Simulation summary

Rh₂SbTe₂ (P6₃/mmc) was studied in r2SCAN+rVV10, where its absorption cross section per particle volume (C_abs/V) for a small sphere immersed in water, 400 to 700 nm equals 18 μm²/μm³ and its absorption cross section per particle volume (C_abs/V) for a small sphere immersed in water, 700 to 1350 nm equals 4.9 μm²/μm³. SrYZn₂ (P4/mmm) was studied in r²SCAN, where its absorption cross section per particle volume (C_abs/V) for a small sphere immersed in water, 400 to 700 nm equals 19 μm²/μm³ and its absorption cross section per particle volume (C_abs/V) for a small sphere immersed in water, 700 to 1350 nm equals 8.4 μm²/μm³. YScAg2 (Fm-3m) was studied in r²SCAN, where its absorption cross section per particle volume (C_abs/V) for a small sphere immersed in water, 400 to 700 nm equals 32 μm²/μm³ and its absorption cross section per particle volume (C_abs/V) for a small sphere immersed in water, 700 to 1350 nm equals 8.2 μm²/μm³. ThPtSi (I4₁md) was studied in r²SCAN, where its absorption cross section per particle volume (C_abs/V) for a small sphere immersed in water, 400 to 700 nm equals 14 μm²/μm³ and its absorption cross section per particle volume (C_abs/V) for a small sphere immersed in water, 700 to 1350 nm equals 7.2 μm²/μm³. Within r²SCAN, Ti6Ni16Si7 (Fm-3m) is found to have an absorption cross section per particle volume (C_abs/V) for a small sphere immersed in water, 400 to 700 nm of 14 μm²/μm³ and an absorption cross section per particle volume (C_abs/V) for a small sphere immersed in water, 700 to 1350 nm of 4.7 μm²/μm³. Within r²SCAN, Ba2PdZn6Al (R-3m) is found to have an absorption cross section per particle volume (C_abs/V) for a small sphere immersed in water, 400 to 700 nm of 19 μm²/μm³ and an absorption cross section per particle volume (C_abs/V) for a small sphere immersed in water, 700 to 1350 nm of 4.6 μm²/μm³. SmNiAs (P6̄m2) was studied in r²SCAN, where its absorption cross section per particle volume (C_abs/V) for a small sphere immersed in water, 400 to 700 nm equals 19 μm²/μm³ and its absorption cross section per particle volume (C_abs/V) for a small sphere immersed in water, 700 to 1350 nm equals 5.5 μm²/μm³. Y₃BiSb₂ (Immm) was studied in r2SCAN+rVV10, where its absorption cross section per particle volume (C_abs/V) for a small sphere immersed in water, 400 to 700 nm equals 12 μm²/μm³ and its absorption cross section per particle volume (C_abs/V) for a small sphere immersed in water, 700 to 1350 nm equals 4.3 μm²/μm³. Within r²SCAN, TaNbNiRh (P4mm) is found to have an absorption cross section per particle volume (C_abs/V) for a small sphere immersed in water, 400 to 700 nm of 10 μm²/μm³ and an absorption cross section per particle volume (C_abs/V) for a small sphere immersed in water, 700 to 1350 nm of 3.9 μm²/μm³. YAu₂Zn₃ (P6/mmm) was studied in r²SCAN, where its absorption cross section per particle volume (C_abs/V) for a small sphere immersed in water, 400 to 700 nm equals 23 μm²/μm³ and its absorption cross section per particle volume (C_abs/V) for a small sphere immersed in water, 700 to 1350 nm equals 4.0 μm²/μm³. Hg₃NbF₆ (P3̄1m) was studied in r2SCAN+rVV10, where its absorption cross section per particle volume (C_abs/V) for a small sphere immersed in water, 400 to 700 nm equals 79 μm²/μm³ and its absorption cross section per particle volume (C_abs/V) for a small sphere immersed in water, 700 to 1350 nm equals 0.95 μm²/μm³. Within r2SCAN+rVV10, RbHgSb (P63/mmc) is found to have an absorption cross section per particle volume (C_abs/V) for a small sphere immersed in water, 400 to 700 nm of 8.4 μm²/μm³ and an absorption cross section per particle volume (C_abs/V) for a small sphere immersed in water, 700 to 1350 nm of 3.2 μm²/μm³. Within r²SCAN, LaRh₂Al₃ (Cmcm) is found to have an absorption cross section per particle volume (C_abs/V) for a small sphere immersed in water, 400 to 700 nm of 22 μm²/μm³ and an absorption cross section per particle volume (C_abs/V) for a small sphere immersed in water, 700 to 1350 nm of 5.5 μm²/μm³. Hf₄ZnInC₂ (P6̄m2) was studied in r²SCAN, where its absorption cross section per particle volume (C_abs/V) for a small sphere immersed in water, 400 to 700 nm equals 17 μm²/μm³ and its absorption cross section per particle volume (C_abs/V) for a small sphere immersed in water, 700 to 1350 nm equals 6.3 μm²/μm³. Within r²SCAN, PdPtCuIn (F4̄3m) is found to have an absorption cross section per particle volume (C_abs/V) for a small sphere immersed in water, 400 to 700 nm of 27 μm²/μm³ and an absorption cross section per particle volume (C_abs/V) for a small sphere immersed in water, 700 to 1350 nm of 5.4 μm²/μm³. Sr₆Au₅Sb (Immm) was studied in r²SCAN, where its absorption cross section per particle volume (C_abs/V) for a small sphere immersed in water, 400 to 700 nm equals 30 μm²/μm³ and its absorption cross section per particle volume (C_abs/V) for a small sphere immersed in water, 700 to 1350 nm equals 9.6 μm²/μm³. TaAu3 (P-6m2) was studied in r²SCAN, where its absorption cross section per particle volume (C_abs/V) for a small sphere immersed in water, 400 to 700 nm equals 18 μm²/μm³ and its absorption cross section per particle volume (C_abs/V) for a small sphere immersed in water, 700 to 1350 nm equals 3.3 μm²/μm³. RuPt₂ (Immm) was studied in r²SCAN, where its absorption cross section per particle volume (C_abs/V) for a small sphere immersed in water, 400 to 700 nm equals 7.7 μm²/μm³ and its absorption cross section per particle volume (C_abs/V) for a small sphere immersed in water, 700 to 1350 nm equals 2.0 μm²/μm³. Ta₄RuRh₅ (P1̄) was studied in r²SCAN, where its absorption cross section per particle volume (C_abs/V) for a small sphere immersed in water, 400 to 700 nm equals 8.7 μm²/μm³ and its absorption cross section per particle volume (C_abs/V) for a small sphere immersed in water, 700 to 1350 nm equals 3.7 μm²/μm³. FeB-type manganese monoboride was studied in r²SCAN, where its absorption cross section per particle volume (C_abs/V) for a small sphere immersed in water, 400 to 700 nm equals 14 μm²/μm³ and its absorption cross section per particle volume (C_abs/V) for a small sphere immersed in water, 700 to 1350 nm equals 3.7 μm²/μm³. Hf₆In₅Sb (Cmmm) was studied in r²SCAN, where its absorption cross section per particle volume (C_abs/V) for a small sphere immersed in water, 400 to 700 nm equals 14 μm²/μm³ and its absorption cross section per particle volume (C_abs/V) for a small sphere immersed in water, 700 to 1350 nm equals 5.8 μm²/μm³. Within r²SCAN, Pt6Cu5Si (Cmmm) is found to have an absorption cross section per particle volume (C_abs/V) for a small sphere immersed in water, 400 to 700 nm of 16 μm²/μm³ and an absorption cross section per particle volume (C_abs/V) for a small sphere immersed in water, 700 to 1350 nm of 5.1 μm²/μm³. YbCd3O4 (Cmmm) was studied in r²SCAN, where its absorption cross section per particle volume (C_abs/V) for a small sphere immersed in water, 400 to 700 nm equals 3.0 μm²/μm³ and its absorption cross section per particle volume (C_abs/V) for a small sphere immersed in water, 700 to 1350 nm equals 21 μm²/μm³. Within r²SCAN, NbPt₁₂In₃ (P4/mmm) is found to have an absorption cross section per particle volume (C_abs/V) for a small sphere immersed in water, 400 to 700 nm of 10 μm²/μm³ and an absorption cross section per particle volume (C_abs/V) for a small sphere immersed in water, 700 to 1350 nm of 2.7 μm²/μm³.